When MnInAlS4 [Imma] is calculated with r2SCAN shifted to the HSE06 gap, the computed onset above band gap is 1.43 eV, the onset of direct absorption at 10 per μm is 3.64 eV, the direct absorption at 589 nm is 0.097 per μm and the efficiency of an ideal solar cell 0.5 μm thick by direct absorption is 5.8 %.
We ran r2SCAN on Si [#12] and found that its electrons per atom (filled shells, Si 3p) is 2.8 and its band centre from the valence band top (filled shells, Si 3p) is -3.85 eV.
When Al<sub>5</sub>Ni<sub>2</sub>Ta [#139] is calculated with r2SCAN, the bulk modulus is 154 GPa.
When KTlSeO3 [P-3m1] is calculated with r2SCAN, the nearest neighbours (Se–O) is 1.70 Å, the nearest neighbours (K–O) is 2.62 Å and the nearest neighbours (Tl–O) is 3.08 Å.
We ran r2SCAN on AlIn<sub>2</sub>Sr<sub>2</sub> [#12] and found that its states at the Fermi level is 0.42 per eV per atom.
We ran r2SCAN on half-Heusler NbCoSb [F-43m] and found that its shear modulus is 58.0 GPa, its Young's modulus is 156 GPa, its Poisson ratio is 0.35, its density is 8.64 g/cm³, its hydrostatic bulk modulus is 168 GPa and its universal anisotropy index is 0.30. Measurements on NbCoSb (F-43m) find a density of 8.844 g/cm³ (half-Heusler, polycrystal, from lattice constant, hot pressed at 900 C, X-ray density).
We ran r2SCAN on AlNb<sub>2</sub>TaB<sub>8</sub> [#191] and found that its volume is 9.1 Å³ per atom.
When C<sub>7</sub>H<sub>10</sub>B<sub>2</sub>O<sub>5</sub> [#2] is calculated with r2SCAN+rVV10, the bulk modulus is 16 GPa.
When Rh<sub>2</sub>La<sub>5</sub>O<sub>12</sub> [#12] is calculated with r2SCAN, the field gradient Vzz (Rh) is -9.67 ×10²¹ V/m² and the field gradient's asymmetry (Rh) is 0.24.
We ran r2SCAN+U on CrMnBi<sub>2</sub>O<sub>6</sub> [#1] and found that its gap slope with pressure is 0.1 meV/GPa, its computed gap slope with log volume is -0.01 eV, its computed least direct gap slope with log volume is -0.38 eV, its log moment slope with log volume is 0.14 and its hydrostatic bulk modulus is 108 GPa.
When Na3Ca2NpS6 [C2/m] is calculated with HSE06, the computed band gap is 1.90 eV.
When IrRhSrGe<sub>2</sub> [#129] is calculated with r2SCAN, the states at Fermi level with spin-orbit coupling is 0.43 per eV per atom.
When Er3FeGe3 [Cmcm] is calculated with r2SCAN, the states at the Fermi level is 0.53 per eV per atom.
When AgPt<sub>2</sub>Rh [#123] is calculated with r2SCAN, the mean interband ε2 from 800 to 2500 nm is 62.
We ran r2SCAN+rVV10 on VCs<sub>2</sub>Se<sub>3</sub> [#63] and found that its mean Bader basin volume (Cs) is 38.4 Å³, its mean Bader basin volume (V) is 10.9 Å³ and its mean Bader basin volume (Se) is 37.8 Å³.
When ZnCuRhLa [#160] is calculated with r2SCAN, the elastic constant (C11) is 127 GPa, the elastic constant (C12) is 64.6 GPa, the elastic constant (C13) is 60.7 GPa, the elastic constant (C33) is 119 GPa, the elastic constant (C44) is 21.1 GPa and the elastic constant (C14) is -1.7 GPa.